Computed values

Q: What does LDA give for monoclinic Hf3SnSe3S5 in Cm, No. 8?
A: The density of states within about 0.4 eV of the Fermi level is 0.158 states/eV per atom.